* LaY3P4 (Pm-3m): vdW-DF-C09 (remark: doubtful: it includes the strain energy of another functional's geometry) formation energy -1.66 eV/atom
* GaYLa2 (P4/mmm, No. 123): r2SCAN density 6.288 g/cm³, mean distance to the nearest neighbour 3.362 Å, lattice constant a 4.755 Å, lattice constant c 5.097 Å, mean distance from the Ga site to its 12 nearest neighbours 3.444 Å
* Ga5InN6 (P3m1, No. 156): PBEsol formation energy -0.45 eV/atom
* GaSCl (P2_1/m, No. 11), on the lattice of AlSCl: PET-OMat-S+D3(BJ) (machine-learned potential) (remark: without LO-TO splitting) highest zone-center phonon 429 cm-1